{"compound": "free-standing graphene sheet with a six-atom vacancy (one ring), O substituted at its 6 edge sites and one Cl2 molecule on top", "system": "dissociated", "method": "rev-vdW-DF2 on r2SCAN+rVV10 geometries", "remark": "some fragments have no bond to the sheet; one such state, which may not be the lowest", "size of the largest atomic moment that opposes the main one (in its PAW sphere) [μB]": 0.14, "size of the largest atomic moment (in its PAW sphere) [μB]": 0.14}
{"compound": "one He atom on free-standing graphene with a six-atom hole (one ring)", "system": "in its physisorption well", "method": "HSE06-D3(BJ) on r2SCAN+rVV10 geometries", "size of the largest atomic moment that opposes the main one (in its PAW sphere) [μB]": 0.58, "size of the largest atomic moment (in its PAW sphere) [μB]": 0.58}
{"compound": "isolated Cl atom on suspended monolayer h-BN with one B monovacancy", "system": "where it lands", "method": "rev-vdW-DF2 on r2SCAN+rVV10 geometries", "size of the largest atomic moment that opposes the main one (in its PAW sphere) [μB]": 0.52, "size of the largest atomic moment (in its PAW sphere) [μB]": 0.52}
{"compound": "one Ar atom on free-standing graphene with a six-atom hole (one ring)", "system": "in its physisorption well", "method": "RPBE-D3(0) on r2SCAN+rVV10 geometries", "size of the largest atomic moment that opposes the main one (in its PAW sphere) [μB]": 0.52, "size of the largest atomic moment (in its PAW sphere) [μB]": 0.52}
{"compound": "one He atom on free-standing monolayer 1H-MoS2 with two neighbouring S vacancies in the upper face", "system": "at the transition state for passing through", "method": "HSE06-D3(BJ) on r2SCAN+rVV10 geometries", "size of the largest atomic moment that opposes the main one (in its PAW sphere) [μB]": 0.80, "size of the largest atomic moment (in its PAW sphere) [μB]": 0.80, "calculated gap between the filled and empty levels at Γ (in a periodic sheet of 79 atoms) [eV]": 1.32}
{"compound": "isolated F atom on suspended monolayer h-BN with one B monovacancy", "system": "at the transition state for passing through", "method": "RPBE-D3(0) on r2SCAN+rVV10 geometries", "size of the largest atomic moment that opposes the main one (in its PAW sphere) [μB]": 0.58, "size of the largest atomic moment (in its PAW sphere) [μB]": 0.58}
{"compound": "one He atom + pristine 1L-WSe2 (1H phase, no substrate)", "system": "in its well within the opening", "method": "rev-vdW-DF2 on r2SCAN+rVV10 geometries", "size of the largest atomic moment that opposes the main one (in its PAW sphere) [μB]": 0.32, "size of the largest atomic moment (in its PAW sphere) [μB]": 0.32}
{"compound": "one Se atom on free-standing graphene with a six-atom hole (one ring)", "system": "where it lands", "method": "HSE06-D3(BJ) on r2SCAN+rVV10 geometries", "size of the largest atomic moment that opposes the main one (in its PAW sphere) [μB]": 0.57, "size of the largest atomic moment (in its PAW sphere) [μB]": 0.57}